DFT results

| crystal | case | theory | remark | ¹⁷O QCC (C_Q) [MHz] | quadrupolar asymmetry |
|---|---|---|---|---|---|
| amorphous InGaZnO4 (cooled at 270 K/ps) | O atom (bonded to 2 In and 2 Zn; 3.22 Å from the defect) at interstitial H (charge -1; as H on metal; nearest metals Ga at 1.6 Å, Ga at 2.2 Å, In at 2.2 Å, Ga at 2.8 Å and Zn at 3.0 Å) | r2SCAN | such values missed their lab check; a learned potential made the glass; usually not the lowest form at this charge; the sign means little, as η is near 1 | -1.72 | 0.91 |